Computed values

Compound & Space group & Method & Remark & Magnetic moment [μB/atom] \\
\hline
CaCu3Zn2 & Cmmm & r²SCAN & - & 0.00 \\
Li$_4$CoF$_7$ & P1, #1 & r2SCAN+U & the magnetic order is undecided & 0.00 \\
Sc$_2$PtGe & Amm2, #38 & r²SCAN & - & 0.00 \\
Zn$_2$TeS & Cm, #8 & HSEsol & - & 0.00 \\
Rb$_2$Cu$_2$SnTe$_4$ & Ibam, #72 & r²SCAN & - & 0.00 \\
ilmenite sodium bismuthate & - & r2SCANh & - & 0.00 \\
Mg$_6$NiRh$_5$ & Immm, #71 & r²SCAN & - & 0.00 \\
Co$_7$Ni$_3$ & Amm2, #38 & PBEsol & - & 1.34 \\
CaScPd$_2$ & Fm$\bar{3}$m, #225 & r²SCAN & - & 0.00 \\
PtCuGa$_4$ & P4/mmm, #123 & r²SCAN & - & 0.00 \\
T2-phase Ta$_5$GeB$_2$ & - & r²SCAN & - & 0.00 \\
Na$_6$Au$_2$Zn & C2/m, #12 & r²SCAN & - & 0.00 \\